Simulation summary

Crystal; Space group; Method; Long-wavelength transverse optical (TO) phonon frequency [1/cm]; lab value
cubic lithium iodide (LiI); No. 225; HSE06+D3; 174; zone-centre TO phonon 144 cm⁻¹ (NaCl structure)